Relaxed structures from a DFT study of Ge on As's site at the Ga core of the 30° Shockley partial in GaAs (F-43m)

They can include metastable forms and reference structures, such as a clean host or a free molecule. Learned potentials proposed many of the starting structures, and made any amorphous part.

The defect in the dipole's cell (As287Ga288Ge, charge +1), relaxed in r2SCAN:
576
Lattice="21.4436 -19.6645 0.9696 20.3312 19.6645 -0.8532 0 0 16.0337" pbc="T T T"
As 12.494 9.4 -0.357
Ga 28.722 10.222 -0.283
As 17.195 6.133 -0.18
Ga 26.453 6.946 -0.2
As 19.486 9.396 -0.164
As 26.423 9.394 -0.207
Ga 14.827 10.21 -0.234
Ga 21.802 10.209 -0.158
As 14.851 12.673 -0.213
Ga 24.112 13.48 -0.153
As 21.916 2.852 -0.06
Ga 17.262 3.682 -0.111
Ga 24.218 3.671 -0.084
As 24.151 6.124 -0.144
Ga 19.514 6.943 -0.147
As 21.802 12.664 -0.127
Ga 17.182 13.486 -0.138
As 17.244 15.946 -0.056
As 24.134 15.934 -0.082
Ga 19.577 16.778 -0.028
As 12.969 -0.457 0.143
As 19.735 -0.413 0.077
Ga 15.215 0.413 0.058
Ga 22.04 0.4 0.067
Ga 12.988 -2.917 0.287
Ga 26.88 -2.855 0.266
As 29.295 -6.945 0.409
As 31.635 -3.616 0.409
Ga 10.729 -6.303 0.467
Ga 31.626 -6.093 0.497
As 10.757 -3.895 0.474
As 8.392 -7.009 0.596
Ga 6.098 -2.9 0.716
Ga 33.99 -2.873 0.811
As 6.136 -0.427 0.855
Ga 3.899 0.444 0.959
As 34.295 -0.407 1.121
As 41.209 -0.421 1.095
Ga 38.921 0.419 1.15
As 4.219 2.885 1.197
Ga 6.582 3.685 1.264
As 6.636 6.141 1.369
Ga 34.547 3.8 1.451
As 34.545 6.227 1.513
Ga 32.209 0.649 1.647
As 32.249 3.046 1.646
Ga 8.982 6.923 1.56
Ga 11.327 10.24 1.622
As 11.428 2.807 1.684
As 13.69 6.127 1.725
Ga 29.909 6.992 1.68
As 29.895 9.431 1.699
As 9.58 -0.622 1.761
Ga 13.744 3.671 1.801
Ga 27.668 3.696 1.841
As 27.619 6.147 1.798
Ga 16.017 6.944 1.808
As 15.999 9.401 1.784
As 22.959 9.391 1.843
Ga 18.323 10.212 1.837
Ga 25.266 10.206 1.805
As 25.26 12.656 1.832
As 18.435 2.857 1.917
As 25.384 2.853 1.924
Ga 20.746 3.672 1.929
As 20.679 6.124 1.866
Ga 22.989 6.939 1.858
As 18.337 12.669 1.867
Ga 20.657 13.487 1.887
Ga 25.553 0.399 2.042
As 20.707 15.943 1.966
Ga 23.024 16.776 1.951
As 16.281 -0.415 2.118
As 23.243 -0.416 2.07
Ge 30.156 -0.421 2.104
Ga 11.765 0.394 2.076
Ga 18.579 0.409 2.078
As 18.733 -16.782 2.19
Ga 21.049 -15.953 2.164
As 21.108 -13.499 2.243
As 21.053 -3.68 2.197
Ga 16.412 -2.867 2.219
Ga 23.367 -2.868 2.204
Ga 23.43 -12.682 2.257
Ga 16.52 -12.646 2.296
As 16.511 -10.203 2.327
As 23.451 -10.227 2.288
Ga 18.821 -9.393 2.286
Ga 25.776 -9.417 2.335
As 25.77 -6.96 2.312
As 18.796 -6.944 2.273
Ga 14.157 -6.155 2.349
Ga 21.109 -6.131 2.26
As 14.118 -3.703 2.306
As 28.081 -3.688 2.301
Ga 28.094 -6.14 2.386
Ga 9.555 -3.009 2.405
Ga 30.409 -2.816 2.356
As 30.447 -10.266 2.489
Ga 11.876 -9.435 2.461
As 11.862 -6.995 2.492
As 32.787 -6.948 2.545
Ga 7.232 -6.199 2.612
Ga 35.124 -6.162 2.749
As 7.249 -3.756 2.665
Ga 7.491 0.414 2.742
As 35.171 -3.694 2.824
Ga 37.524 -2.891 2.92
As 2.828 -0.424 2.968
Ga 0.546 0.423 3.024
As 37.718 -0.424 3.127
Ga 35.45 0.462 3.167
As 7.796 2.826 3.257
As 35.62 2.911 3.434
Ga 33.385 6.993 3.547
Ga 10.171 3.583 3.61
As 10.164 6.067 3.597
Ga 31.035 3.792 3.665
As 31.069 6.22 3.677
Ga 12.493 6.923 3.703
As 12.494 9.398 3.654
Ga 28.733 10.228 3.717
As 14.929 2.852 3.849
As 17.19 6.125 3.829
Ga 26.456 6.956 3.806
As 19.488 9.394 3.843
As 26.429 9.405 3.799
Ga 14.823 10.216 3.775
As 14.842 12.682 3.797
As 21.918 2.853 3.943
As 28.793 2.9 3.874
Ga 17.254 3.671 3.9
Ga 24.218 3.675 3.918
As 24.156 6.127 3.861
Ga 19.511 6.939 3.862
Ga 21.805 10.211 3.85
As 21.814 12.668 3.879
Ga 17.174 13.488 3.87
Ga 24.128 13.489 3.853
As 24.179 15.947 3.923
Ga 28.958 0.453 3.998
As 17.226 15.948 3.952
Ga 19.557 16.776 3.98
As 19.772 -0.417 4.072
As 26.68 -0.414 4.098
Ga 15.059 0.409 4.091
Ga 22.066 0.403 4.054
As 22.185 -16.782 4.162
Ga 24.515 -15.952 4.178
Ga 17.604 -15.944 4.214
As 17.581 -3.689 4.219
As 24.546 -3.685 4.231
Ga 19.883 -2.868 4.19
As 12.734 -0.436 4.198
As 17.644 -13.49 4.288
As 24.583 -13.499 4.265
Ga 19.958 -12.673 4.257
Ga 26.916 -12.69 4.332
As 19.969 -10.219 4.288
Ga 15.351 -9.408 4.345
Ga 22.287 -9.405 4.289
As 15.329 -6.962 4.337
As 22.271 -6.951 4.274
Ga 17.634 -6.139 4.279
Ga 24.593 -6.141 4.3
Ga 12.941 -2.884 4.298
Ga 26.87 -2.869 4.259
As 13.049 -10.239 4.431
As 26.947 -10.23 4.354
As 29.29 -6.95 4.419
As 31.635 -3.639 4.43
Ga 29.281 -9.421 4.467
Ga 10.67 -6.139 4.483
Ga 31.624 -6.113 4.525
As 10.637 -3.661 4.497
As 8.383 -6.991 4.601
Ga 6.168 -2.902 4.717
Ga 33.984 -2.894 4.831
As 6.412 -0.439 4.813
Ga 4.087 0.417 4.931
As 41.13 -0.422 5.106
As 34.254 -0.421 5.156
Ga 38.842 0.424 5.169
As 4.249 2.872 5.195
Ga 6.598 3.674 5.258
As 6.646 6.134 5.365
Ga 34.53 3.774 5.481
As 34.531 6.207 5.538
Ga 32.168 0.652 5.624
Ga 8.987 6.922 5.562
Ga 11.329 10.235 5.635
As 11.387 2.783 5.715
As 32.21 3.038 5.673
As 13.678 6.109 5.738
Ga 29.9 6.999 5.701
As 29.892 9.436 5.706
Ga 13.726 3.646 5.819
As 27.607 6.162 5.814
Ga 16.009 6.934 5.816
As 15.996 9.394 5.788
Ga 18.322 10.208 5.842
Ga 25.265 10.202 5.815
As 25.255 12.65 5.846
As 18.44 2.856 5.922
As 25.364 2.856 5.936
Ga 20.75 3.671 5.935
Ga 27.64 3.717 5.87
As 20.681 6.123 5.873
Ga 22.991 6.937 5.864
As 22.958 9.388 5.851
As 18.339 12.666 5.868
Ga 20.66 13.487 5.889
Ga 23.029 16.782 5.942
Ga 18.597 0.407 6.048
As 20.712 15.944 5.96
As 16.306 -0.422 6.064
As 23.196 -0.423 6.088
As 30.095 -0.421 6.087
Ga 25.485 0.402 6.064
As 18.717 -16.782 6.206
Ga 21.038 -15.951 6.176
As 21.044 -3.686 6.21
Ga 16.413 -2.873 6.212
Ga 23.356 -2.874 6.213
As 21.102 -13.497 6.254
Ga 16.509 -12.658 6.311
Ga 23.423 -12.676 6.267
As 16.503 -10.212 6.343
As 23.449 -10.222 6.297
Ga 18.814 -9.4 6.298
Ga 25.776 -9.413 6.346
As 25.771 -6.955 6.322
As 18.789 -6.95 6.287
Ga 14.162 -6.159 6.343
Ga 21.102 -6.138 6.272
As 14.12 -3.708 6.283
As 28.063 -3.678 6.313
Ga 11.629 0.383 6.272
Ga 11.875 -9.44 6.435
As 11.865 -7.001 6.432
Ga 28.099 -6.141 6.398
Ga 30.401 -2.872 6.377
As 30.45 -10.268 6.496
As 32.79 -6.956 6.564
Ga 7.226 -6.212 6.63
Ga 9.523 -3.008 6.622
As 7.225 -3.773 6.71
Ga 35.123 -6.152 6.766
As 35.162 -3.682 6.854
Ga 37.516 -2.884 6.934
As 2.859 -0.415 6.902
Ga 7.352 0.434 6.941
Ga 0.567 0.423 6.971
As 37.663 -0.417 7.155
As 9.517 -0.615 7.252
Ga 35.373 0.457 7.275
As 7.76 2.852 7.285
As 35.598 2.907 7.469
Ga 10.15 3.6 7.632
As 10.156 6.078 7.609
Ga 33.369 7.009 7.568
Ga 31.037 3.776 7.731
As 31.059 6.212 7.688
Ga 12.491 6.924 7.714
As 12.496 9.396 7.664
Ga 28.721 10.222 7.726
As 17.197 6.131 7.835
Ga 26.447 6.953 7.828
As 26.421 9.399 7.812
Ga 14.828 10.213 7.78
As 14.852 12.677 7.8
As 14.951 2.849 7.856
As 28.787 2.89 7.87
Ga 17.263 3.68 7.905
Ga 24.21 3.673 7.937
As 24.148 6.124 7.873
Ga 19.516 6.941 7.869
As 19.488 9.395 7.851
Ga 21.803 10.208 7.859
As 21.803 12.663 7.887
Ga 17.184 13.487 7.873
Ga 24.112 13.48 7.862
As 17.245 15.946 7.949
As 24.135 15.933 7.932
Ga 28.915 0.447 8.045
As 21.91 2.851 7.957
Ga 19.577 16.779 7.98
As 19.727 -0.416 8.09
As 26.648 -0.423 8.08
Ga 15.219 0.412 8.075
Ga 22.029 0.399 8.077
As 22.192 -16.783 8.159
Ga 24.523 -15.955 8.174
Ga 17.584 -15.949 8.23
As 17.564 -3.684 8.23
As 24.535 -3.691 8.24
Ga 19.869 -2.867 8.201
As 12.972 -0.457 8.16
As 17.638 -13.495 8.301
As 24.587 -13.501 8.264
Ga 19.952 -12.677 8.268
Ga 26.922 -12.699 8.333
As 19.968 -10.224 8.298
Ga 22.285 -9.409 8.299
As 15.313 -6.955 8.349
As 22.27 -6.955 8.283
Ga 17.621 -6.136 8.289
Ga 24.59 -6.145 8.31
Ga 12.989 -2.918 8.303
Ga 26.853 -2.872 8.28
As 13.027 -10.211 8.442
As 26.95 -10.236 8.361
Ga 15.338 -9.404 8.356
As 29.291 -6.949 8.431
Ga 29.283 -9.423 8.474
Ga 10.729 -6.303 8.482
Ga 31.621 -6.098 8.53
As 10.758 -3.895 8.49
As 31.643 -3.613 8.453
As 8.392 -7.009 8.607
Ga 6.099 -2.901 8.73
Ga 33.997 -2.815 8.863
As 6.138 -0.427 8.867
Ga 3.901 0.444 8.969
As 41.2 -0.419 9.089
Ga 38.908 0.418 9.142
As 34.135 -0.361 9.245
As 4.221 2.884 9.212
Ga 6.583 3.685 9.28
As 6.637 6.141 9.385
Ga 34.481 3.763 9.512
As 34.526 6.2 9.545
Ga 8.983 6.923 9.577
Ga 11.329 10.24 9.642
As 11.429 2.806 9.701
As 32.185 3.002 9.7
As 13.692 6.124 9.742
Ga 29.894 7.013 9.705
As 29.888 9.447 9.713
As 9.581 -0.622 9.778
Ga 13.746 3.669 9.818
As 27.613 6.144 9.821
Ga 16.018 6.942 9.823
As 16.001 9.4 9.797
Ga 25.265 10.21 9.825
As 25.259 12.659 9.85
As 18.435 2.856 9.935
As 25.373 2.856 9.948
Ga 20.746 3.671 9.95
Ga 27.662 3.691 9.901
As 20.679 6.124 9.884
Ga 22.989 6.939 9.878
As 22.959 9.392 9.861
Ga 18.325 10.212 9.851
As 18.339 12.669 9.88
Ga 20.658 13.488 9.901
As 30.03 -0.416 10.035
As 20.707 15.944 9.977
Ga 23.024 16.776 9.964
As 16.283 -0.415 10.136
As 23.206 -0.423 10.091
Ga 11.766 0.393 10.093
Ga 18.582 0.408 10.097
Ga 25.497 0.403 10.075
As 18.727 -16.786 10.206
Ga 21.043 -15.954 10.178
As 21.043 -3.686 10.215
Ga 16.413 -2.867 10.236
Ga 23.354 -2.874 10.225
As 21.106 -13.5 10.26
Ga 16.5 -12.66 10.32
Ga 23.428 -12.684 10.274
As 16.503 -10.213 10.346
As 23.449 -10.228 10.306
Ga 18.813 -9.401 10.304
As 18.79 -6.951 10.29
As 25.765 -6.961 10.331
Ga 21.102 -6.138 10.278
As 14.119 -3.702 10.323
As 28.046 -3.688 10.324
Ga 25.775 -9.418 10.353
Ga 14.157 -6.154 10.366
Ga 28.091 -6.145 10.408
Ga 9.555 -3.009 10.421
Ga 30.363 -2.836 10.37
Ga 32.158 0.66 10.397
As 30.449 -10.266 10.507
Ga 11.874 -9.432 10.481
As 11.861 -6.992 10.509
As 32.794 -6.947 10.565
Ga 7.232 -6.2 10.627
As 7.249 -3.756 10.681
Ga 35.133 -6.157 10.764
As 35.192 -3.695 10.84
Ga 7.489 0.413 10.758
Ga 37.546 -2.89 10.933
As 2.83 -0.424 10.975
Ga 0.549 0.424 11.023
As 37.782 -0.434 11.132
Ga 35.504 0.379 11.204
As 7.796 2.825 11.274
As 35.618 2.864 11.453
Ga 10.171 3.581 11.626
As 10.164 6.066 11.614
Ga 33.375 7.002 11.57
Ga 31.075 3.854 11.717
As 31.049 6.267 11.7
Ga 12.494 6.921 11.719
As 12.497 9.394 11.669
Ga 28.73 10.234 11.737
As 17.19 6.125 11.846
Ga 26.457 6.957 11.83
As 26.428 9.406 11.818
Ga 14.827 10.212 11.789
As 14.85 12.675 11.809
As 14.929 2.852 11.867
As 28.839 2.863 11.88
Ga 17.255 3.671 11.918
Ga 24.218 3.673 11.948
As 24.156 6.127 11.882
Ga 19.511 6.94 11.88
As 19.487 9.396 11.86
Ga 21.804 10.213 11.868
As 21.813 12.67 11.896
Ga 17.18 13.483 11.886
Ga 24.126 13.492 11.871
As 24.176 15.95 11.94
As 21.918 2.854 11.966
As 17.238 15.941 11.967
Ga 19.566 16.774 11.995
As 19.77 -0.417 12.097
As 26.631 -0.423 12.11
Ga 15.061 0.409 12.109
Ga 22.064 0.403 12.09
Ga 28.914 0.382 12.058
As 22.186 -16.781 12.173
Ga 17.581 -15.953 12.228
Ga 24.516 -15.951 12.191
As 17.58 -3.688 12.238
Ga 19.882 -2.868 12.211
As 12.735 -0.435 12.216
As 17.642 -13.497 12.304
As 24.586 -13.497 12.28
Ga 19.954 -12.677 12.272
Ga 26.918 -12.687 12.348
As 19.967 -10.222 12.305
Ga 22.285 -9.408 12.306
As 22.267 -6.954 12.291
Ga 17.634 -6.138 12.297
Ga 24.588 -6.146 12.32
As 24.532 -3.693 12.251
Ga 12.942 -2.883 12.315
Ga 26.849 -2.869 12.295
As 13.05 -10.231 12.449
As 26.951 -10.225 12.371
Ga 15.351 -9.404 12.363
As 15.329 -6.958 12.355
As 29.299 -6.939 12.436
As 31.658 -3.59 12.435
Ga 29.286 -9.413 12.483
Ga 10.669 -6.136 12.5
Ga 31.628 -6.077 12.528
As 10.637 -3.658 12.514
As 8.382 -6.986 12.619
Ga 6.166 -2.903 12.734
Ga 34.041 -2.855 12.848
As 6.408 -0.439 12.829
Ga 4.08 0.417 12.947
Ga 32.252 0.648 12.893
As 41.17 -0.426 13.118
As 34.39 -0.431 13.231
Ga 38.897 0.423 13.17
As 4.246 2.873 13.211
Ga 6.596 3.674 13.274
As 6.646 6.135 13.382
Ga 34.515 3.771 13.475
As 34.54 6.207 13.547
Ga 8.987 6.923 13.577
Ga 11.33 10.241 13.643
As 11.386 2.783 13.732
As 32.238 2.981 13.655
Ga 29.895 7.019 13.724
As 29.889 9.452 13.73
Ga 13.725 3.646 13.836
As 13.678 6.109 13.755
As 27.615 6.145 13.825
Ga 16.009 6.934 13.833
As 15.996 9.394 13.806
Ga 25.264 10.204 13.833
As 18.44 2.857 13.941
Ga 27.673 3.69 13.867
As 20.68 6.124 13.892
Ga 22.991 6.938 13.883
As 22.957 9.39 13.869
Ga 18.322 10.208 13.861
As 18.339 12.667 13.889
As 25.254 12.652 13.864
Ga 20.659 13.488 13.908
As 30.255 -0.34 14.015
As 25.382 2.854 13.956
Ga 20.749 3.672 13.956
As 20.712 15.945 13.982
Ga 23.029 16.783 13.962
As 16.306 -0.42 14.084
As 23.214 -0.419 14.119
Ga 18.597 0.409 14.072
Ga 25.511 0.401 14.113
As 18.727 -16.78 14.211
Ga 21.042 -15.948 14.187
As 21.047 -3.683 14.23
Ga 16.414 -2.871 14.23
Ga 23.359 -2.87 14.238
As 21.107 -13.495 14.268
Ga 16.511 -12.654 14.322
Ga 23.427 -12.673 14.283
As 23.454 -10.218 14.313
Ga 18.817 -9.397 14.315
As 18.792 -6.947 14.304
As 25.779 -6.947 14.338
Ga 21.104 -6.135 14.29
As 14.121 -3.706 14.301
As 28.082 -3.659 14.325
Ga 11.627 0.383 14.289
As 16.508 -10.208 14.358
Ga 25.78 -9.406 14.363
As 11.865 -6.995 14.449
Ga 14.162 -6.156 14.359
Ga 28.108 -6.122 14.412
Ga 30.406 -2.781 14.357
As 30.451 -10.266 14.511
Ga 11.875 -9.433 14.451
As 32.793 -6.949 14.565
Ga 9.522 -3.007 14.639
Ga 7.226 -6.212 14.65
As 7.223 -3.773 14.729
Ga 35.132 -6.166 14.777
As 35.189 -3.706 14.859
As 2.861 -0.415 14.926
Ga 37.537 -2.889 14.95
Ga 0.571 0.424 14.999
Ga 7.347 0.433 14.959
As 37.771 -0.429 15.169
Ga 35.516 0.459 15.22
As 9.515 -0.615 15.269
As 7.757 2.851 15.302
As 35.63 2.912 15.452
Ga 10.148 3.6 15.648
As 10.154 6.078 15.625
Ga 33.377 7.017 15.565
Ga 31.07 3.768 15.667
As 31.074 6.208 15.692
Ga 12.489 6.927 15.729
As 14.95 2.85 15.873
As 28.824 2.879 15.873
As 26.759 -0.401 16.095
Ga 29.091 0.435 16.061
As 22.191 -16.781 16.176
Ga 24.523 -15.954 16.192
Ga 17.604 -15.941 16.237
As 17.566 -3.681 16.248
Ga 19.872 -2.864 16.219
As 17.651 -13.488 16.311
As 24.588 -13.5 16.281
Ga 19.962 -12.671 16.282
Ga 26.923 -12.698 16.35
As 19.975 -10.217 16.313
Ga 22.292 -9.402 16.315
As 22.278 -6.948 16.299
Ga 17.624 -6.133 16.306
Ga 24.599 -6.134 16.326
As 24.556 -3.679 16.256
As 26.951 -10.234 16.377
Ga 15.343 -9.399 16.369
As 15.316 -6.951 16.365
As 13.031 -10.204 16.455
Ga 29.284 -9.418 16.488
